[r²SCAN ΔSCF on r²SCAN+rVV10 geometries] fluorinated (001) surface of monoclinic HfO2 with a bridging F coverage of 7.6 nm⁻², Si atom (in Cl3Si; bonded to 3 Cl, and to O of the surface) of reacted SiCl4 (split into Cl3Si (on Hf and O) and Cl (on Hf)), areal coverage of 0.95 per square nanometer (remark: not checked against measurements; one of several forms of this termination; the surface is metastable, as it has a lower form; other products may be lower): ΔBE(Si 2p3/2) vs. gas-phase SiCl4 (reference Si bonded to 4 Cl) = -1.04 eV, Si 2p3/2 binding-energy shift excluding final-state relaxation, relative to Si coordinated to 4 Cl in gaseous SiCl4 = 0.02 eV, screening contribution to the Si 2p3/2 binding energy shift with respect to Si bound to 4 Cl atoms in gaseous SiCl4 = -1.06 eV
[r²SCAN] amorphous ternary oxide containing gallium and zinc in a mole ratio of 2 to 1, O atom (of a hydroxyl; neighbours Ga at 1.91 Å (which has 5 O), Zn at 1.94 Å (4 O); H at 0.975 Å; 0.97 Å from the defect) at interstitial H (charge +1; as a hydroxyl; nearest metals Zn at 2.3 Å, Ga at 2.4 Å, Ga at 2.9 Å, Zn at 3.0 Å and Ga at 3.1 Å) (remark: not checked against measurements; a learned potential made the glass; includes a lasting rearrangement of the glass; without the cell's charged background, about 0.2 eV higher per unit of positive charge; with the core hole its sign may differ): initial-state O 1s core-level binding energy shift relative to the O average in the defect-free film = 0.54 eV, initial-state chemical shift of the O 1s XPS binding energy from the same atom's defect-free value = 1.24 eV
[r²SCAN+rVV10] antipolar orthorhombic Pbca ZrO2 with cation fractions of 6.25% gallium and 6.25% vanadium, zero stress, one Zr28Ga2V2O64 special quasirandom structure (SQS): crystal volume per cation-sublattice site = 32.91 Å^3
[rev-vdW-DF2] a-SiO2 (4.1 OH/nm²), band of the bend of OH bonded to Si (mixed with the Si-O stretch of OH bonded to Si; motion of the slab's own bonds; the lower in wavenumber of 2 such; 2 modes per cell) at the reacting site after the step O-H* + O-Ru(C5H5)* → (O)2Ru* + CpH (earlier: RuCp2 binds at O-H and loses Cp as CpH), computational cell 1.5 nm² in area (remark: not checked against measurements; one small patch, and a learned potential made the glass; the product may have lower forms): absolute IR intensity A per cell (E-field perpendicular to the surface) = 110 km/mol
[transition-state theory on HSE06-D3(BJ)//r²SCAN+rVV10] amorphous Si3N4 with 4.3 F and 4.3 NH per nm², etch step (*N)2(*NH)SiF + H2O(g) → (*N)(*NH)SiF(OH) + *NH (H2O breaking the Si-N back bond (to *N)), at the Si that starts bonded to F at 1.59, N at 1.69, N at 1.80 and N at 1.84 Å, whose 1.84 Å bond breaks, 1.16 nm² cell (remark: r2SCAN+rVV10 missed its lab check on barriers; its edge-sharing tetrahedra may be unusually reactive; one patch of a glass that a learned potential made; one site of one small amorphous model; the surface is metastable, as it has a lower form): log₁₀[r(1 Torr, 25 °C)/s⁻¹] for reaction from the gas phase (r per free site) = -12.8, log₁₀[r(1 Torr, 250 °C)/s⁻¹] for reaction from the gas phase (r per free site) = -6.6, log₁₀[r(1 Torr, 600 °C)/s⁻¹] for reaction from the gas phase (r per free site) = -3.2, log10(k/s⁻¹) for barrier crossing from the adsorbed state at 25 °C = -11.6, log10(k/s⁻¹) for barrier crossing from the adsorbed state at 250 °C = -1.5, log10(k/s⁻¹) for barrier crossing from the adsorbed state at 600 °C = 3.8
[r²SCAN] In-Ga-Zn oxide (amorphous, 5:1:6 metal atomic ratio), Zn atom (bonded to 4 O at 1.89 to 2.14 Å), defect-free, melt-quenched sample 6 (remark: such values missed their lab check; a learned potential made the glass): zinc-67 quadrupolar coupling C_Q = -27.0 MHz, EFG asymmetry parameter η = 0.68
[r²SCAN with a full core hole] InGaZnO4 (amorphous, low density, 5.24 g/cm³), O atom (neighbours In at 2.07 Å (which has 5 O), In at 2.13 Å (6 O), In at 2.15 Å (5 O)), pristine structure from quench run 6, 1 eV line broadening, absolute energy scale set by the measured peak of ZnO (remark: such values missed their lab check; a learned potential made the glass): 5th peak energy in O K-XANES (of 5 peaks) = 545.3 eV
[HISS] zinc-blende ZnS, sulfur-on-zinc antisite defect, net magnetization 1 μB (q = +1), 0 μB (q = 0) (remark: such values missed their lab check): emission bandwidth at 0 K for electron capture by a center of charge +1 = 0.21 eV
[LAK on r²SCAN geometries] amorphous Ga-Zn oxide (Ga:Zn = 1:1), Zn atom (bonded to 4 O; 3.43 Å from the defect) at interstitial H (charge -1; as H on metal; nearest metals Ga at 1.6 Å, Ga at 2.5 Å, Zn at 2.7 Å, Ga at 2.8 Å and Zn at 3.0 Å) (remark: such values missed their lab check; a learned potential made the glass; usually not the lowest form at this charge; includes a lasting rearrangement of the glass): zinc-67 quadrupolar coupling C_Q = 22.4 MHz
[ωB97M-V/SMD//B3LYP-D4] reaction of H3PO4 with Sn(OH)3–OSn(OH)3 (model compound for SnO2) that cleaves the Sn–O linkage in aqueous solution, 3 extra explicit H2O, [etchant] = 1 M, incoming ligand coordinates to the metal first (remark: this method missed its lab check; the metal has fewer neighbors than in many solids, so may react far more easily than its film; the metal may hold too few waters; ωB97M-V's barriers on metals are below measured ones; forms with a further bridge, which can be much lower, were left out): ΔG‡ component at 25 °C from the electronic energy in vacuum = 163.7 kJ/mol, implicit-solvent correction to the activation free energy at 25 °C = -105.2 kJ/mol, ZPE correction to the activation free energy at 25 °C = -6.4 kJ/mol, thermal enthalpy contribution to the Gibbs free energy of activation at 25 °C = 0.7 kJ/mol, −TΔS contribution to ΔG‡ at 25 °C = -3.4 kJ/mol
[RPBE] F diffusion along the coincidence interface of Ir(111) with O-terminated α-quartz SiO2(0001), matched at 13:4 surface cells, rotated by 13.9°, SiO2 strained by -0.4% and -0.4% (remark: the same calculation in r2SCAN missed its lab check; an idealized interface; metastable, as the host can rebuild around the defect; some host atoms leave their sites in the lowest form; the defect probably lies lower away from the interface): energy difference between interstitial F and the most stable state of F there = 0.08 eV
[r²SCAN+rVV10] ScF3(100) surface at its five-coordinated site, ligand transfer F* + SiCl3(CH3) → Cl* + SiFCl2(CH3), which hands Cl to a top Sc atom (originally bonded to 5 F), periodic surface cell, 1.62 nm² in area: ZPVE correction to the activation barrier from the adsorbed state = -0.01 eV, ZPE(TS) − ZPE(separated reactants) = 0.02 eV, change in zero-point energy on adsorption, before reaction = 0.02 eV, reaction ZPE change, ΔZPE_rxn (separated products minus separated reactants) = 0.01 eV